Computed values

underdense amorphous InGaZnO4 of density 5.53 g/cm³, Ga atom (bonded to 4 O; 3.69 Å from the defect) at an O vacancy (charge 0; the missing O was bonded to 1 In, 1 Ga and 1 Zn; nearest metals Ga at 1.5 Å, Zn at 1.7 Å, In at 2.1 Å, Ga at 2.8 Å and Ga at 3.3 Å)
functional: HSE06 on r2SCAN geometries
remark: such values missed their lab check; a learned potential made the glass
quadrupole coupling C_Q of ⁷¹Ga: -14.0 MHz